DFT results

Calculations on a Va_Zn⁰ center in columbite-type V2ZnO6 (Zn-rich conditions) with r2SCAN yield a change in total magnetic moment of 0.0 Bohr magnetons.